Crystal & Symmetry & System & Method & Remark & Result \\
\hline
monoclinic NiPtSi2 & P21/m, monoclinic & arsenic dissolved at low concentration & r2SCAN meta-GGA & it replaces Si & ΔH_sol at saturation 0.84 eV; solute relaxation volume 3.7 Å³ per solute atom \\
orthorhombic O3TbV & Pnma, orthorhombic & (1 0 0) slab, outermost layer 2 O, subsurface Tb & r2SCAN+U & 4f levels left out & calculated surface bandgap Eg 0.95 eV \\
beta-Ga2O3 & - & nearest-neighbor S_O–C_O pair & HSE06 hybrid DFT & C_O–S_O(+6) may not be converged; the host may rearrange around C_O–S_O(+6) & metastable trap level Et − Ev (6+/5+) 1.94 eV; metastable trap depth Ec − Et (6+/5+) 2.24 eV \\
orthorhombic BiMgSbSr2 & Cmc21, orthorhombic & Al_Mg & r2SCAN+rVV10 with HSE06 band edges & - & trap level Et − Ev (+/0) 1.16 eV; trap depth Ec − Et (+/0) 0.02 eV \\
Mg2SnGeN4 & Pmn21 & N vacancy, site 2a at 0 0.36 0.11 & r2SCAN with HSE06 band edges & - & emission linewidth at 300 K for hole capture by the 0 charge state 0.45 eV \\
trigonal GaSiTe3 & P-31m, trigonal & - & r2SCAN+rVV10 & - & exfoliation energy per unit area 17.5 meV Å⁻²; exfoliation energy 72 meV per atom; exfoliation energy E_exf referenced to a more stable stacking sequence 17.9 meV Å⁻² \\
trigonal FeGeMn & P-3m1, trigonal & neutral V_Mn, 1b site (0, 0, 0.5), under Mn-rich conditions & r2SCAN meta-GGA & - & formation energy of the unrelaxed defect 0.84 eV; Δμ_tot 4.5 Bohr magnetons \\
cubic AlSb & F-43m, cubic & Be_Al & r2SCAN+rVV10 with HSE06 band edges & - & trap level Et − Ev (0/-) 0.06 eV; trap depth Ec − Et (0/-) 1.71 eV \\
Lu3B5O12 & Pmna & interstitial H & r2SCAN with HSE06 band edges & - & trap level Et − Ev (+/-) 5.02 eV; trap depth Ec − Et (+/-) 2.15 eV \\
triclinic AsF7Sr & P-1, triclinic & (0 1 0) slab, outermost layer F, subsurface F, from the bulk band edges & HSE06 hybrid DFT & - & CBM depth below vacuum 3.68 eV \\
IrSbTe0.75S0.25 & P213, cubic & substitutionally disordered alloy & r2SCAN meta-GGA & - & alloy formation energy relative to the end members 37.9 meV per atom; alloy interaction parameter 0.607 eV per shared site; volumetric mass density 10.75 g/cm^3; relative excess volume V^E/V_Vegard 0.6 % \\
wurtzite GaN & P63mc, hexagonal & nearest-neighbor Mn_Ga–As_N pair & HSE06 hybrid DFT & - & trap level Et − Ev (2+/+) 0.44 eV; trap depth Ec − Et (2+/+) 2.75 eV; trap level Et − Ev (+/0) 1.10 eV; trap depth Ec − Et (+/0) 2.10 eV; trap level Et − Ev (0/-) 2.48 eV; trap depth Ec − Et (0/-) 0.71 eV \\